DFT results

Crystal, Symmetry, Case, Method, Remark, Result
FePt2Cd intermetallic, "P4/mmm, tetragonal", -, DFT (PBEsol), -, atomic volume 15 A^3/atom
LuRu3B, Pm-3m, on the lattice of HfRu3B, rev-vdW-DF2, -, calculated band-gap energy 0.0 eV
V3W5 intermetallic, "P4/mmm, tetragonal", -, MACE-MPA-0 (machine-learned potential), -, atomic volume 15 A^3/atom
B7NP6, I-4m2, -, DFT (r2SCAN), -, enthalpy of formation -0.4 eV atom⁻¹
Ti3AlC2, P63/mmc, -, DFT (PBEsol), -, density of states within about 0.4 eV of the Fermi energy 0.325 states/eV per atom
LaPtSi (lanthanum platinum silicide), "Fdd2, orthorhombic", -, SCAN+rVV10, -, density of states within about 0.4 eV of the Fermi energy 0.628 states/eV per atom
MoNiAl2 intermetallic, "Fm-3m, cubic", +1% biaxial strain in the (001) plane, DFT (LDA), without LO-TO splitting, highest optical phonon frequency at Γ 335 cm-1
YRuZn, P-6m2, -, DFT (PBEsol), -, bulk modulus 111 GPa
In6WO12 (indium tungsten oxide), "R-3, rhombohedral", "+3% biaxial strain in the (0001) plane, other dimensions held", hybrid DFT (HSE06), -, calculated band-gap energy 3.1 eV
beta-SrBr2, Fm-3m, -, rSCAN, -, calculated band-gap energy 4.8 eV
HfTaB4 (hafnium tantalum boride), "Immm, orthorhombic", -, DFT (r2SCAN), -, enthalpy of formation -0.9 eV atom⁻¹
PdAuSn4 intermetallic, "P4/mmm, tetragonal", -, DFT (PBEsol), -, room-temperature resistivity 16 micro-ohm cm